DFT results

DFT-LDA run on LaLu₃B (Pm3̄m) finished: N(E) within ~0.2 eV of EF = 1.171 states/eV per atom
GGA-PBE run on HfZr₂Sr₃O₉ (P3̄m1) finished: density ρ = 5.892 g cm⁻³, average nearest-neighbour interatomic distance = 2.250 Å, lattice parameter a = 5.887 Å, c lattice constant = 7.210 Å, average distance from the Sr site to its 12 nearest neighbors = 2.944 Å
GGA-PBEsol run on ordered Ge₀.₂₅Si₀.₇₅O₂ (P3), -1.6% [0001] uniaxial strain finished: effective mass of electrons = 0.63 m_e
GGA-PBE run on BiTl₂Rb (Fm3̄m), fixed KTl₂Bi cell finished: calculated band gap = 0.00 eV